Computed values

PBE gives MoSi2C3 (Imm2) (-2.25% strain along the [100] axis, no transverse cell relaxation) a DOS within ~0.2 eV of E_F of 0.378 states/eV per atom, a strain energy E_s of 7.109 meV/atom and a σ (uniaxial, tension positive) of -8.618 GPa.
PBE predicts that CaCu5-type LaNi5 has a magnetization M of 0.22 μB/atom.
PBE0@PBE gives an ultrathin sheet of HfNBr (biaxial in-plane strain ε = +1%) an electron affinity of 3.31 eV.
MACE-MPA-0 (machine-learned potential) predicts that GaTaC2 (R3m) (remark: without LO-TO splitting) has a highest phonon wavenumber at q = 0 (without LO–TO splitting) of 574 cm⁻¹.